formula; space group; functional; mass density [g/cm^3]; energy relative to competing phases [meV per atom]; E_coh [eV/atom]
Cu2InAlSe4; I-4; r2SCAN+rVV10; 5.34; 4; 3.82